DFT results

K2 Mg2 P1 Sb1 (P21/m, No. 11), 2/2 superlattice | DFT-PBEsol | harmonic average of the effective mass of holes over crystal directions 0.601 m_e | Hill-averaged shear modulus GH 16.78 GPa | Young's modulus E in the Hill approximation 41.31 GPa | Poisson's ratio νH in the Hill approximation 0.231 | speed of sound (longitudinal, polycrystalline) 4.165 km/s | polycrystalline transverse sound velocity 2.464 km/s
MgCd2Zn3S6 (P3m1) | PET-MAD-S 1.6 (machine-learned potential) | C44 18.73 GPa | Poisson's ratio νH in the Hill approximation 0.345 | speed of sound (longitudinal, polycrystalline) 4.870 km/s | polycrystalline transverse sound velocity 2.372 km/s | Debye temperature from elastic constants 283.2 K
Cd2 O6 Sb1 Y1 (R3, No. 146), at the lattice parameters of Cd2YBiO6 | M05-2X | computed bandgap 6.54 eV
Al3 As1 Sb2 (Imm2, No. 44), pressure: 1.5 GPa | DFT-PBEsol | min. optical phonon freq. at Γ (imag. as negative) 59.38 1/cm | average lattice thermal conductivity at 300 K 29.86 W/mK | orientation-averaged phonon thermal conductivity at 300 K for isotopically pure material 30.34 W/mK